Simulation summary

Calculations on CeCo3B2 (space group P6/mmm) with r2SCAN+D4 yield a unit-cell edge length a of 5.107 Å and a unit cell dimension c of 2.888 Å. In experiments on it, a = 5.057 Å (298 K).